We ran r²SCAN on Gd₄AsP₂ [C2/c] and found that its formation energy from the elements is -1.49 eV atom⁻¹.
When ThGeS [I4/mmm] is calculated with r²SCAN, the incompressibility is 105 GPa.
When LaCo₄Si₄ [I4/m] is calculated with PBE, the total magnetic moment per atom is 0.00 μB per atom.
When Rb3LaI3Br3 [C2/c] is calculated with r²SCAN+rVV10, the density is 4.01 g/cm^3, the energy above the convex hull of competing phases is 41 meV/atom and the cohesive energy Ec is 3.48 eV atom⁻¹.
When TiW [Fd-3m] is calculated with r²SCAN, the formation energy from the elements is -0.02 eV atom⁻¹.
When AgCrOF₂ [Pmma] is calculated with PBE, the theoretical band gap is 0.00 eV.
We ran r²SCAN on monoclinic scandium oxyfluoride and found that its formation energy from the elements is -4.09 eV atom⁻¹.
We ran r²SCAN on ScNiIr [Imma] and found that its density is 10.98 g/cm^3, its energy above the convex hull of competing phases is 20 meV/atom, its cohesive energy Ec is 6.00 eV atom⁻¹ and its N(EF) is 0.88 per eV per atom.
When Ra₂MgMoO₆ [Fm3̄m] is calculated with r²SCAN+rVV10, the total magnetic moment per atom is 0.00 μB per atom.
When Cs₂KCd₃P₃ [P6₃/mcm] is calculated with r²SCAN, the V/N is 31.5 Å^3/atom.
We ran r²SCAN linear response, Monte Carlo on RbTiCl₄ [Cmcm] and found that its AFM transition temperature T_N from linear-response Jij is 34 K.
We ran r²SCAN on Gd₂MnC₄ [I222] and found that its density is 7.26 g/cm^3, its cohesive energy Ec is 6.27 eV atom⁻¹ and its N(EF) is 0.24 per eV per atom.
We ran PBEsol on PrMg₅Pt₂ [Immm] (remark: 4f moments left out) and found that its total magnetic moment per atom is 0.00 μB per atom.
When Sr₃Au [R3̄] is calculated with r²SCAN, the formation energy from the elements is -0.43 eV atom⁻¹.
When Bi₂UO₆ (bismuth uranate) [P3̄m1] is calculated with r²SCAN, the total magnetic moment per atom is 0.00 μB per atom.
When W₃Mo₂Cl₁₅ [R3̄] is calculated with r²SCAN+U+rVV10, the formation energy from the elements is -1.17 eV atom⁻¹.
We ran r²SCAN on LaOsIrB2 [Fdd2] and found that its total magnetic moment per atom is 0.00 μB per atom.
When NiOsO₃(OH) [P2₁] is calculated with r²SCAN+U, the maximum altermagnetic spin splitting is 0.33 eV, the mean altermagnetic band splitting is 0.051 eV and the E(lowest non-altermagnetic order) − E(lowest altermagnetic order) is 13.8 meV per magnetic atom.
When rhombohedral barium titanate (no spin) is calculated with r²SCAN, the density is 5.94 g/cm^3 and the cohesive energy Ec is 6.46 eV atom⁻¹. In experiments on BaTiO3 (P4mm), the density is 6.017 g/cm³.
When CoTeBr [P3m1] is calculated with PBE, the density is 5.31 g/cm^3, the energy above the convex hull of competing phases is 14 meV/atom and the cohesive energy Ec is 3.19 eV atom⁻¹.
When V₂TeI₂ [P3̄m1] is calculated with r²SCAN+rVV10, the density is 5.64 g/cm^3, the energy above the convex hull of competing phases is 58 meV/atom and the cohesive energy Ec is 3.76 eV atom⁻¹.
When Re₂OsIrB₂ [P3m1] (no spin) is calculated with r²SCAN, the V/N is 11.7 Å^3/atom.
We ran r²SCAN+D4 on Li₂IrH₇ [P4̄2m] and found that its V/N is 8.2 Å^3/atom.
We ran r²SCAN on RuIn₃ [P4₂/mnm] and found that its r2SCAN-calculated ε_inf is 21.76.